Calculated properties

crystal; symmetry; system; theory; remark; result
Cd₄SSe₂Te; Amm2, #38; -; r²SCAN; -; directional harmonic mean hole mass ⟨1/m_h*⟩⁻¹ 0.243 m0
Pb₃S₂BrCl; Cm, #8; -; r²SCAN; -; volume 32.8 Å3/atom
TiMoSi; Fmmm; -; r2SCAN+SOC; -; volume 14.8 Å3/atom
ScInGa₂N₄; P3m1, #156; pressurized to 1.5 GPa; BEEF-vdW; -; volume 13.6 Å3/atom
Ca₃AgSn₂; P4/mmm, #123; -; r2SCAN+SOC; -; density of states within about 0.2 eV of the Fermi energy 0.443 states/eV per atom
In₃AlN₄; P4̄3m, #215; (001) biaxial strain, ε = +2%; mTASK; -; computed minimum direct band gap 1.245 eV
TiZr₅; C2/m, #12; -; r2SCAN-L; -; volume 22.1 Å3/atom
AuAsTe₄; C2/m, #12; uniaxially strained by -0.75% along [100]; MACE-MPA-0 (machine-learned potential); -; volume 27.3 Å3/atom
MgNbGa₂; P4/mmm, #123; constrained to the MgZrGa₂ lattice; r²SCAN; -; min. optical phonon freq. at Γ (imag. as negative) 126.6 cm^-1
Ti₆PdIn; Pm3̄, #200; -; HSE06; doubtful: the average over energy may be far from the value at the Fermi level itself, and can even change the other way; density of states within about 0.2 eV of the Fermi energy 0.499 states/eV per atom
InTaO₄ (indium tantalate); I4₁/a, #88; constrained to the BiTaO₄ lattice; r²SCAN; -; computed minimum direct band gap 2.925 eV
NbRuCo₂; P4/mmm, #123; +3% [001]/[110] shear strain; WC; -; "density of states within about 0.2 eV of the Fermi energy 1.046 states/eV per atom; average Fermi velocity 3.280 10⁵ m/s"